PtAgCuZn (space group Pmm2); r2SCAN; formation energy: -0.13 eV/atom
ordered Mg0.5Hg0.5Se (space group R3m); r2SCAN+D3(BJ) (remark: doubtful: it includes the strain energy of another functional's geometry); formation energy: -0.83 eV/atom